## pristine W(110), reaction MoCl5 → MoCl4* + Cl* at a full inhibitor layer of trimethoxy(propyl)silane (bound by Si(nPr)(OMe)3 → SiC5H13O2* + CH2O* + ½ H2; 2.0 per nm²), surface cell area 1.48 nm²
r2SCAN+rVV10 results
remark: an unconfirmed saddle; the reference layer relaxed to a lower form
Bader net atomic charge of the reacting Mo at the saddle point: 0.97 e
Bader net atomic charge of the reacting Cl at the saddle point: -0.62 e

## gaseous Zr(OEt)2, name: diethoxozirconium
ωB97M-V//ωB97X-D3(BJ) results
remark: a ground state's spin is unsure; spin-contaminated
energy change of the cation on relaxation from the neutral geometry: -0.21 eV
energy change on structural relaxation of the anion after vertical electron attachment: -0.33 eV

## reaction SiN(CH3)2* → N(CH3)2* + Si* on Si-terminated C54-TiSi2(111)
optB88-vdW//rev-vdW-DF2 results
remark: not checked against measurements; the surface itself rearranges
surface reaction energy ΔE, each adsorbate in its own cell: -0.18 eV

## interstitial N in a stack of amorphous Al2O3 between W(110) electrodes with 6.2 more O per nm², 1.3 Å from the electrode's outer plane at interface 1, 8.8×10¹³ per cm²
r2SCAN meta-GGA results
remark: one site in one model; the defect moves or rebonds away from this site
defect-induced gain in Bader electrons of the electrode: -1.30
closest-neighbor bond length of the N atom, to Al: 1.86 Å
QTAIM atomic charge of N: -1.72 e

## amorphous SiO2 surface bearing 4.1 OH groups per nm², reaction O-SiH(NMe2)2* → O-SiH(NMeCH2)* + HNMe2 (hydrogen transfer between ligands; following O-H* + SiH(NMe2)3 → O-SiH(NMe2)2* + HNMe2; the grafted Si is bonded to one O of the surface), 1.45 nm² supercell
transition-state theory on HSE06-D3(BJ)//r2SCAN+rVV10 results
remark: not checked against measurements; one patch of a glass that a learned potential made; the products lie above the transition state
log k (base 10, s⁻¹), 100 °C: -19.8
log k (base 10, s⁻¹), 200 °C: -12.8
log k (base 10, s⁻¹), 300 °C: -8.2
log k (base 10, s⁻¹), 400 °C: -5.0

## gas-phase reaction SiH3(GeH3) → SiH2 + GeH4
transition-state theory on ωB97M(2)//ωB97M-V results
remark: not checked against measurements; the saddle lies below the separated products
log10[k∞(200 °C)/s⁻¹]: -9.5
log10[k∞(300 °C)/s⁻¹]: -5.5
log10[k∞(400 °C)/s⁻¹]: -2.7

## an antiparallel bilayer of MoSi2N4 in AbBcBbA CbBaBbC stacking, sites lettered from the bottom, anions in capitals
DFT-LDA results
remark: not checked against measurements
valence-band maximum (VBM) vs. vacuum above the slab: -5.523 eV
CBM vs. vacuum (top surface): -3.813 eV

## Al(CH3CH(CH2)CH3)2(CH2CHCH2) adsorbed on Al/Ir-terminated IrAl(110)
RPBE//rev-vdW-DF2 results
remark: the same calculation in rev-vdW-DF2 missed its lab check; a pose with a barely broken bond is lower; some starts fell apart, so it may be short-lived
E_ad (negative = bound): -0.46 eV
ΔE_f (vs. Al(s), CH4(g), H2(g)): 9.67 eV